We ran BLYP on the (11-20) surface of Rb2O (R-3m) (10.7 Å film) (remark: doubtful: it includes the strain energy of another functional's geometry) and found that its E$_{surf}$ is 0.21 J/m^2. When the (010) surface of PbSiGe$_2$ (Cm) (8.4 Å thick) is calculated with PET-OMAD-S (machine-learned potential), the E$_{surf}$ is 0.80 J/m^2. When the (110) surface of MnFeAl$_2$ (P4/mmm) (4.0 Å thick) is calculated with MACE-MPA-0 (machine-learned potential), the E$_{surf}$ is 1.68 J/m^2. We ran PW91 on the (11$\bar{2}$0) surface of ordered Mg$_{0.5}$Cd$_{0.5}$S (P3m1) (8.2 Å thick) (remark: doubtful: it includes the strain energy of another functional's geometry) and found that its E$_{surf}$ is 0.42 J/m^2. When the (11-20) surface of Cu2SnBi (P-6m2) (4.2 Å film) is calculated with PBE+D3 (remark: doubtful: it includes the strain energy of another functional's geometry), the E$_{surf}$ is 0.90 J/m^2. When the (101) surface of CoNiSi$_4$ (P4/mmm) (9.2 Å thick) is calculated with PBEsol, the E$_{surf}$ is 1.52 J/m^2. We ran MACE-MPA-0+D3(BJ) (machine-learned potential) on the (100) surface of rutile SnO2 (P42/mnm) (9.7 Å film) and found that its E$_{surf}$ is 1.48 J/m^2. When the (010) surface of Na$_2$LiN$_3$O$_6$ (Imm2) (5.1 Å thick) is calculated with PBE+D4 (remark: doubtful: it includes the strain energy of another functional's geometry), the E$_{surf}$ is 0.28 J/m^2. When the (11$\bar{2}$0) surface of Ga$_3$AlP$_2$As$_2$ (R3m) (7.9 Å thick) is calculated with r2SCAN (remark: doubtful: it includes the strain energy of another functional's geometry), the E$_{surf}$ is 0.82 J/m^2. We ran PET-MAD-S 1.6 (machine-learned potential) on the (001) surface of C54 TiSi$_2$ (17.0 Å thick) and found that its E$_{surf}$ is 1.94 J/m^2. When the (010) surface of orthorhombic BaCl2 (Pnma) (4.7 Å film) is calculated with PET-OMat-S+D3(BJ) (machine-learned potential), the E$_{surf}$ is 0.29 J/m^2. When the (100) surface of LiLaBi$_2$ (P4/nmm) (6.8 Å thick) is calculated with r2SCAN (remark: doubtful: it includes the strain energy of another functional's geometry), the E$_{surf}$ is 0.96 J/m^2. We ran PBE on the (0001) surface of CaMg2Bi2 (P-3m1) (7.6 Å film) and found that its E$_{surf}$ is 0.48 J/m^2. We ran PBEsol on the (010) surface of ordered AlP$_{0.5}$As$_{0.5}$ (Cm) (4.0 Å thick) (remark: doubtful: it includes the strain energy of another functional's geometry) and found that its E$_{surf}$ is 0.72 J/m^2. We ran PET-OMat-S (machine-learned potential) on the (101) surface of CoIrSi4 (P4/mmm) (6.4 Å film) and found that its E$_{surf}$ is 1.07 J/m^2. We ran PET-OMat-S (machine-learned potential) on the (001) surface of WGe$_2$ (I4/mmm) (4.1 Å thick) and found that its E$_{surf}$ is 1.34 J/m^2. We ran EAM (force field) on the (0001) surface of dhcp Co (14.1 Å thick) and found that its E$_{surf}$ is 2.31 J/m^2. In experiments on Co (phase not stated), the mean surface energy is 2.282 J/m² (high temperature, printed temperature unit doubtful). We ran MACE-MPA-0 (machine-learned potential) on the (100) surface of SrPd$_2$As$_2$ (I4/mmm) (6.5 Å thick) and found that its E$_{surf}$ is 0.75 J/m^2. When the (100) surface of orthorhombic PdSi (5.5 Å thick) is calculated with rev-vdW-DF2 (remark: doubtful: it includes the strain energy of another functional's geometry), the E$_{surf}$ is 1.73 J/m^2. We ran PBE on the (001) surface of ordered Zr$_{0.5}$Ti$_{0.5}$O$_2$ (P2/c) (5.2 Å thick) and found that its E$_{surf}$ is 0.93 J/m^2. We ran r2SCAN+rVV10 on the (0001) surface of Mg$_3$Au (P6$_3$/mmc) (8.5 Å thick) (remark: doubtful: it includes the strain energy of another functional's geometry) and found that its E$_{surf}$ is 1.04 J/m^2. When the (0001) surface of NaBi$_3$ (P6$_3$/mmc) (5.6 Å thick) is calculated with AM05, the E$_{surf}$ is 0.33 J/m^2. We ran PET-OMAD-S (machine-learned potential) on the (11$\bar{2}$0) surface of delafossite CuRhO$_2$ (9.2 Å thick) and found that its E$_{surf}$ is 1.42 J/m^2. We ran PBE on the (100) surface of β-Ga2O3 (C2/m) (6.0 Å film) (remark: doubtful: it includes the strain energy of another functional's geometry) and found that its E$_{surf}$ is 0.46 J/m^2.